{"formula": "C10H10Br2Cl4N2O2U", "sg": "C2/m", "xc": "r2SCAN+rVV10 shifted to the HSE06 gap", "direct optical absorption onset E_onset at 1 μm⁻¹ [eV]": 4.61, "theoretical absorption onset energy minus bandgap [eV]": 0.33, "direct optical absorption onset E_onset at 10 μm⁻¹ [eV]": 4.66, "α_direct at λ = 589 nm [per μm]": 0.00, "ideal solar cell efficiency for a 0.5 μm thick absorber with direct absorption only [%]": 0.0}
{"formula": "K3TlSc2O6", "sg": "C2/m", "xc": "r2SCAN shifted to the HSE06 gap", "direct optical absorption onset E_onset at 1 μm⁻¹ [eV]": 3.95, "theoretical absorption onset energy minus bandgap [eV]": 0.23, "direct optical absorption onset E_onset at 10 μm⁻¹ [eV]": 4.23, "α_direct at λ = 589 nm [per μm]": 0.00, "ideal solar cell efficiency for a 0.5 μm thick absorber with direct absorption only [%]": 0.1}
{"formula": "LaBO3", "sg": "R3m", "xc": "r2SCAN shifted to the HSE06 gap", "direct optical absorption onset E_onset at 1 μm⁻¹ [eV]": 6.47, "theoretical absorption onset energy minus bandgap [eV]": 0.75, "direct optical absorption onset E_onset at 10 μm⁻¹ [eV]": 6.89, "α_direct at λ = 589 nm [per μm]": 0.00, "ideal solar cell efficiency for a 0.5 μm thick absorber with direct absorption only [%]": 0.0}
{"formula": "Sr2Sb2O7", "sg": "Imma", "xc": "r2SCAN shifted to the HSE06 gap", "direct optical absorption onset E_onset at 1 μm⁻¹ [eV]": 3.94, "theoretical absorption onset energy minus bandgap [eV]": 0.60, "direct optical absorption onset E_onset at 10 μm⁻¹ [eV]": 5.21, "α_direct at λ = 589 nm [per μm]": 0.00, "ideal solar cell efficiency for a 0.5 μm thick absorber with direct absorption only [%]": 0.1}
{"formula": "PbZrV2O8", "sg": "P-3m1", "xc": "r2SCAN shifted to the HSE06 gap", "direct optical absorption onset E_onset at 1 μm⁻¹ [eV]": 4.79, "theoretical absorption onset energy minus bandgap [eV]": 0.30, "direct optical absorption onset E_onset at 10 μm⁻¹ [eV]": 4.84, "α_direct at λ = 589 nm [per μm]": 0.00, "ideal solar cell efficiency for a 0.5 μm thick absorber with direct absorption only [%]": 0.0}
{"formula": "Sr2PoBr2", "sg": "P-3m1", "xc": "r2SCAN+rVV10 shifted to the HSE06 gap", "direct optical absorption onset E_onset at 1 μm⁻¹ [eV]": 3.34, "theoretical absorption onset energy minus bandgap [eV]": 0.05, "direct optical absorption onset E_onset at 10 μm⁻¹ [eV]": 3.87, "α_direct at λ = 589 nm [per μm]": 0.00, "ideal solar cell efficiency for a 0.5 μm thick absorber with direct absorption only [%]": 1.9}
{"formula": "RuSiON5H12F7", "sg": "Pc", "xc": "r2SCAN+rVV10 shifted to the HSE06 gap", "direct optical absorption onset E_onset at 1 μm⁻¹ [eV]": 5.57, "theoretical absorption onset energy minus bandgap [eV]": 0.92, "direct optical absorption onset E_onset at 10 μm⁻¹ [eV]": 5.60, "α_direct at λ = 589 nm [per μm]": 0.00, "ideal solar cell efficiency for a 0.5 μm thick absorber with direct absorption only [%]": 0.0}
{"formula": "Cs2LaCeSe4", "sg": "P-3m1", "xc": "r2SCAN+rVV10 shifted to the HSE06 gap", "direct optical absorption onset E_onset at 1 μm⁻¹ [eV]": 4.78, "theoretical absorption onset energy minus bandgap [eV]": 1.81, "direct optical absorption onset E_onset at 10 μm⁻¹ [eV]": 4.87, "α_direct at λ = 589 nm [per μm]": 0.00, "ideal solar cell efficiency for a 0.5 μm thick absorber with direct absorption only [%]": 1.9}
{"formula": "GaSbO4", "sg": "P21/c", "xc": "r2SCAN shifted to the HSE06 gap", "direct optical absorption onset E_onset at 1 μm⁻¹ [eV]": 3.78, "theoretical absorption onset energy minus bandgap [eV]": 0.68, "direct optical absorption onset E_onset at 10 μm⁻¹ [eV]": 5.21, "α_direct at λ = 589 nm [per μm]": 0.00, "ideal solar cell efficiency for a 0.5 μm thick absorber with direct absorption only [%]": 0.4}
{"formula": "Cs2AmTe3O12", "sg": "R-3m", "xc": "r2SCAN shifted to the HSE06 gap", "direct optical absorption onset E_onset at 1 μm⁻¹ [eV]": 3.27, "theoretical absorption onset energy minus bandgap [eV]": 0.05, "direct optical absorption onset E_onset at 10 μm⁻¹ [eV]": 4.48, "α_direct at λ = 589 nm [per μm]": 0.00, "ideal solar cell efficiency for a 0.5 μm thick absorber with direct absorption only [%]": 2.1}
{"formula": "CuMg14CoO16", "sg": "Pmmm", "xc": "r2SCAN+U shifted to the HSE06 gap", "direct optical absorption onset E_onset at 1 μm⁻¹ [eV]": 3.06, "theoretical absorption onset energy minus bandgap [eV]": 0.06, "direct optical absorption onset E_onset at 10 μm⁻¹ [eV]": 3.06, "α_direct at λ = 589 nm [per μm]": 0.00, "ideal solar cell efficiency for a 0.5 μm thick absorber with direct absorption only [%]": 3.1}
{"formula": "C7H7NO5S", "sg": "P-1", "xc": "r2SCAN+rVV10 shifted to the HSE06 gap", "direct optical absorption onset E_onset at 1 μm⁻¹ [eV]": 3.85, "theoretical absorption onset energy minus bandgap [eV]": 0.08, "direct optical absorption onset E_onset at 10 μm⁻¹ [eV]": 3.90, "α_direct at λ = 589 nm [per μm]": 0.00, "ideal solar cell efficiency for a 0.5 μm thick absorber with direct absorption only [%]": 0.2}
{"formula": "PNF2", "sg": "Cmc21", "xc": "r2SCAN+rVV10 shifted to the HSE06 gap", "direct optical absorption onset E_onset at 1 μm⁻¹ [eV]": 8.00, "theoretical absorption onset energy minus bandgap [eV]": 0.34, "direct optical absorption onset E_onset at 10 μm⁻¹ [eV]": 8.04, "α_direct at λ = 589 nm [per μm]": 0.00, "ideal solar cell efficiency for a 0.5 μm thick absorber with direct absorption only [%]": 0.0}
{"formula": "C16H19NO2S", "sg": "P-1", "xc": "r2SCAN+rVV10 shifted to the HSE06 gap", "direct optical absorption onset E_onset at 1 μm⁻¹ [eV]": 4.35, "theoretical absorption onset energy minus bandgap [eV]": 0.01, "direct optical absorption onset E_onset at 10 μm⁻¹ [eV]": 4.53, "α_direct at λ = 589 nm [per μm]": 0.00, "ideal solar cell efficiency for a 0.5 μm thick absorber with direct absorption only [%]": 0.0}
{"formula": "CuP4O11", "sg": "P-1", "xc": "r2SCAN shifted to the HSE06 gap", "direct optical absorption onset E_onset at 1 μm⁻¹ [eV]": 5.55, "theoretical absorption onset energy minus bandgap [eV]": 0.84, "direct optical absorption onset E_onset at 10 μm⁻¹ [eV]": 5.64, "α_direct at λ = 589 nm [per μm]": 0.00, "ideal solar cell efficiency for a 0.5 μm thick absorber with direct absorption only [%]": 0.0}
{"formula": "danburite (CaSi2B2O8)", "xc": "r2SCAN shifted to the HSE06 gap", "direct optical absorption onset E_onset at 1 μm⁻¹ [eV]": 8.48, "theoretical absorption onset energy minus bandgap [eV]": 0.81, "direct optical absorption onset E_onset at 10 μm⁻¹ [eV]": 9.04, "α_direct at λ = 589 nm [per μm]": 0.00, "ideal solar cell efficiency for a 0.5 μm thick absorber with direct absorption only [%]": 0.0}
{"formula": "FrAl2F7", "sg": "P2/m", "xc": "r2SCAN shifted to the HSE06 gap", "direct optical absorption onset E_onset at 1 μm⁻¹ [eV]": 9.14, "theoretical absorption onset energy minus bandgap [eV]": 0.41, "direct optical absorption onset E_onset at 10 μm⁻¹ [eV]": 10.29, "α_direct at λ = 589 nm [per μm]": 0.00, "ideal solar cell efficiency for a 0.5 μm thick absorber with direct absorption only [%]": 0.0}
{"formula": "YMg2PaS6", "sg": "R3", "xc": "r2SCAN shifted to the HSE06 gap", "direct optical absorption onset E_onset at 1 μm⁻¹ [eV]": 3.26, "theoretical absorption onset energy minus bandgap [eV]": 0.06, "direct optical absorption onset E_onset at 10 μm⁻¹ [eV]": 3.53, "α_direct at λ = 589 nm [per μm]": 0.00, "ideal solar cell efficiency for a 0.5 μm thick absorber with direct absorption only [%]": 2.3}
{"formula": "LiTlPbF4", "sg": "P21/m", "xc": "r2SCAN shifted to the HSE06 gap", "direct optical absorption onset E_onset at 1 μm⁻¹ [eV]": 5.47, "theoretical absorption onset energy minus bandgap [eV]": 0.14, "direct optical absorption onset E_onset at 10 μm⁻¹ [eV]": 5.59, "α_direct at λ = 589 nm [per μm]": 0.00, "ideal solar cell efficiency for a 0.5 μm thick absorber with direct absorption only [%]": 0.0}
{"formula": "BaPd(IO3)4", "sg": "P1", "xc": "r2SCAN shifted to the HSE06 gap", "direct optical absorption onset E_onset at 1 μm⁻¹ [eV]": 3.95, "theoretical absorption onset energy minus bandgap [eV]": 0.09, "direct optical absorption onset E_onset at 10 μm⁻¹ [eV]": 4.94, "α_direct at λ = 589 nm [per μm]": 0.00, "ideal solar cell efficiency for a 0.5 μm thick absorber with direct absorption only [%]": 0.0}
{"formula": "K4Tb3YS8", "sg": "R-3m", "xc": "r2SCAN+rVV10 shifted to the HSE06 gap", "remark": "4f levels left out", "direct optical absorption onset E_onset at 1 μm⁻¹ [eV]": 3.86, "theoretical absorption onset energy minus bandgap [eV]": 0.65, "direct optical absorption onset E_onset at 10 μm⁻¹ [eV]": 3.95, "α_direct at λ = 589 nm [per μm]": 0.00, "ideal solar cell efficiency for a 0.5 μm thick absorber with direct absorption only [%]": 0.2}
{"formula": "TiSeO3F2", "sg": "P21/c", "xc": "r2SCAN+rVV10 shifted to the HSE06 gap", "direct optical absorption onset E_onset at 1 μm⁻¹ [eV]": 4.46, "theoretical absorption onset energy minus bandgap [eV]": 0.03, "direct optical absorption onset E_onset at 10 μm⁻¹ [eV]": 4.82, "α_direct at λ = 589 nm [per μm]": 0.00, "ideal solar cell efficiency for a 0.5 μm thick absorber with direct absorption only [%]": 0.0}
{"formula": "YTeO4F", "sg": "C2/m", "xc": "r2SCAN shifted to the HSE06 gap", "direct optical absorption onset E_onset at 1 μm⁻¹ [eV]": 4.85, "theoretical absorption onset energy minus bandgap [eV]": 0.02, "direct optical absorption onset E_onset at 10 μm⁻¹ [eV]": 5.29, "α_direct at λ = 589 nm [per μm]": 0.00, "ideal solar cell efficiency for a 0.5 μm thick absorber with direct absorption only [%]": 0.0}
{"formula": "RbLiPbF6", "sg": "P-31c", "xc": "r2SCAN shifted to the HSE06 gap", "direct optical absorption onset E_onset at 1 μm⁻¹ [eV]": 5.82, "theoretical absorption onset energy minus bandgap [eV]": 0.12, "direct optical absorption onset E_onset at 10 μm⁻¹ [eV]": 6.15, "α_direct at λ = 589 nm [per μm]": 0.00, "ideal solar cell efficiency for a 0.5 μm thick absorber with direct absorption only [%]": 0.0}